formula  system  functional  remark  bond length d(Si-H) [angstrom]  minimum Si–Si bond length [angstrom]  longest Si-Si bond distance [angstrom]  surface–adsorbate Si–O bond length [angstrom]
Si(100)-(2×1) slab with one OH at the same end of every dimer in a row and one H at the opposite end  surface Si atom (bonded to H and 2 Si, and to O of the adsorbate; 1.5 Å below the adsorbate-free surface's top heavy atom) beside reacted SO2 (inserted into a surface Si-Si bond), surface coverage 0.85 nm⁻²  r2SCAN+rVV10  the surface is metastable, as it has a lower form; other products may be lower  1.49  2.34  2.35  1.69